First-principles data

At the LAK with a full core hole on r²SCAN geometries level, an O atom (of a hydroxyl; neighbours Zn at 2.02 Å (which has 4 O), Zn at 2.12 Å (4 O), In at 2.15 Å (5 O); H at 0.978 Å; 0.98 Å from the defect) at interstitial H (charge +1; as a hydroxyl; nearest metals Zn at 2.3 Å, Zn at 2.4 Å, In at 2.6 Å, Zn at 2.7 Å and Ga at 2.9 Å) in low-density a-InGaZnO4 (ρ = 4.75 g/cm³) (smeared by 1 eV, energy axis anchored to the peak position measured for ZnO) (remark: such values missed their lab check; a learned potential made the glass) shows an O K-edge onset energy (σ = 0.25 Mb) of 533.69 eV, a spectral centroid Ec of the oxygen K-edge absorption in the range 528 to 548 eV of 539.49 eV, a X-ray absorption peak energy Ep (O K edge, 1st of 2 peaks) of 535.8 eV and an O K-edge absorption peak energy (2nd of 2 peaks) of 539.1 eV.